DFT results

crystal & space group & theory & result \\
\hline
rubidium copper manganese selenide RbCuMnSe$_{2}$ & I-4m2, no. 119 & DFT (r2SCAN) & theoretical density 5.00 g/cm^3; energy relative to the most stable decomposition products -17 meV per atom; crystal binding energy relative to isolated atoms 3.55 eV atom⁻¹ \\
titanium vanadium oxide TiV$_{2}$O$_{5}$ & C2/c, no. 15 & DFT (PBE) & atomic volume 11 Å3/atom \\
NaCl-type lutetium monotelluride & - & DFT (r2SCAN) & net magnetization 0.0 μB per atom \\
EuCd$_{2}$ intermetallic & Imma, no. 74 & DFT (r2SCAN) & calculated energy gap 0.0 eV \\
francium cesium selenide FrCsSe$_{2}$ & R3m, no. 160 & DFT (r2SCAN) & net magnetization 0.0 μB per atom \\
YZrO$_{2}$N & Pnma, no. 62 & diffusion Monte Carlo on cohesion (with LDA's fixed nodes, against r2SCAN) & ΔE$_{coh}$ (DMC − DFT) 0.13 eV atom⁻¹ \\
TcP$_{2}$O$_{7}$ & I-42d, no. 122 & DFT (r2SCAN) & ΔH$_{f}$ -2.0 eV atom⁻¹ \\
cerium platinum boride CePt$_{3}$B & P4mm, no. 99 & DFT (PBE) & net magnetization 0.1 μB per atom \\
cesium strontium chloride & P4/mbm, no. 127 & r2SCAN+rVV10 & atomic volume 35 Å3/atom \\
V$_{2}$O$_{3}$F$_{4}$ & Ima2, no. 46 & r2SCAN+U & atomic volume 14 Å3/atom \\
potassium tantalum selenide K$_{3}$TaSe$_{6}$ & P1, no. 1 & DFT (PBEsol) & calculated direct band gap 1.15 eV \\
ScMgGa intermetallic & P-62m, no. 189 & DFT (r2SCAN) & shear modulus 56.6 GPa; elastic modulus 134 GPa \\
ZnInBS$_{4}$ & I-4, no. 82 & r2SCANh & calculated direct band gap 3.27 eV; theoretical density 3.71 g/cm^3; energy relative to the most stable decomposition products 14 meV per atom \\
sodium strontium arsenide NaSrAs & P-62m, no. 189 & HSE06 with spin-orbit coupling & calculated energy gap 1.6 eV \\
Co3P & I-4 & DFT (PBE) & net magnetization 0.7 μB per atom \\
La3YMn4Si4 & P4mm & DFT (r2SCAN) & theoretical density 5.42 g/cm^3 \\